Calculated properties

## RbBaP (P63/mmc, hexagonal)
optB88-vdW results
volume per atom: 32.5 Å3/atom

## CdInAsS (R3m)
TASK results
me*: 0.10 m_0

## BaHfAs2O8 (C2/m, monoclinic)
r²SCAN results
remark: doubtful
direction-averaged hole mass mh (harmonic mean): 3.644 m_0

## SrAuCuGe2 (I-4m2), +0.75% biaxial strain in the (001) plane
PBEsol results
volume per atom: 19.7 Å3/atom